r2SCAN predicts that orthorhombic Ag5Al3 [Pmm2] has an interband part of Im ε(ω) at a photon energy of 3 eV of 8.0 and an interband part of Im ε(ω) at a photon energy of 5 eV of 3.7.

r2SCAN predicts that orthorhombic Sr2Au3Bi [Fmmm] has an interband part of Im ε(ω) at a photon energy of 0.5 eV of 8.7, an interband part of Im ε(ω) at a photon energy of 0.75 eV of 23, an interband part of Im ε(ω) at a photon energy of 1 eV of 24, an interband part of Im ε(ω) at a photon energy of 1.25 eV of 21, an interband part of Im ε(ω) at a photon energy of 1.5 eV of 24 and an interband part of Im ε(ω) at a photon energy of 2 eV of 11.

r2SCAN gives tetragonal Pd5ZnAs [P4/mmm] an interband part of Im ε(ω) at a photon energy of 3 eV of 11 and an interband part of Im ε(ω) at a photon energy of 5 eV of 4.6.

r2SCAN predicts that tetragonal Hf2Pd9Sb [P4/mmm] has an interband part of Im ε(ω) at a photon energy of 0.5 eV of 20, an interband part of Im ε(ω) at a photon energy of 0.75 eV of 29, an interband part of Im ε(ω) at a photon energy of 1 eV of 27, an interband part of Im ε(ω) at a photon energy of 1.25 eV of 28, an interband part of Im ε(ω) at a photon energy of 1.5 eV of 26 and an interband part of Im ε(ω) at a photon energy of 2 eV of 33.

r2SCAN predicts that cubic CaRh4In [F-43m] has an interband part of Im ε(ω) at a photon energy of 0.5 eV of 111, an interband part of Im ε(ω) at a photon energy of 0.75 eV of 84, an interband part of Im ε(ω) at a photon energy of 1 eV of 54, an interband part of Im ε(ω) at a photon energy of 1.25 eV of 40, an interband part of Im ε(ω) at a photon energy of 1.5 eV of 35 and an interband part of Im ε(ω) at a photon energy of 2 eV of 24.

r2SCAN predicts that monoclinic LaY5P6 [C2/m] has an interband part of Im ε(ω) at a photon energy of 3 eV of 8.8 and an interband part of Im ε(ω) at a photon energy of 5 eV of 9.1.

r2SCAN gives monoclinic Y3Ag2Ga4 [C2/m] an interband part of Im ε(ω) at a photon energy of 3 eV of 12 and an interband part of Im ε(ω) at a photon energy of 5 eV of 8.9.

r2SCAN predicts that monoclinic Ag8ZnAl2 [C2/m] has an interband part of Im ε(ω) at a photon energy of 0.5 eV of 93, an interband part of Im ε(ω) at a photon energy of 0.75 eV of 49, an interband part of Im ε(ω) at a photon energy of 1 eV of 35, an interband part of Im ε(ω) at a photon energy of 1.25 eV of 17, an interband part of Im ε(ω) at a photon energy of 1.5 eV of 9.3 and an interband part of Im ε(ω) at a photon energy of 2 eV of 8.1.

r2SCAN gives tetragonal LaAgAl5 [P4/mmm] an interband part of Im ε(ω) at a photon energy of 3 eV of 15 and an interband part of Im ε(ω) at a photon energy of 5 eV of 6.7.

r2SCAN predicts that Sr2CuIn [Amm2] has an interband part of Im ε(ω) at a photon energy of 3 eV of 5.2 and an interband part of Im ε(ω) at a photon energy of 5 eV of 3.3.

r2SCAN gives tetragonal HoFe2Si2 [I4/mmm] an interband part of Im ε(ω) at a photon energy of 3 eV of 12 and an interband part of Im ε(ω) at a photon energy of 5 eV of 8.0.

r2SCAN+rVV10 gives tetragonal Ag2InSnTe4 [I-42m] an interband part of Im ε(ω) at a photon energy of 0.5 eV of 0.00, an interband part of Im ε(ω) at a photon energy of 0.75 eV of 0.23, an interband part of Im ε(ω) at a photon energy of 1 eV of 12, an interband part of Im ε(ω) at a photon energy of 1.25 eV of 6.3, an interband part of Im ε(ω) at a photon energy of 1.5 eV of 4.5 and an interband part of Im ε(ω) at a photon energy of 2 eV of 3.6.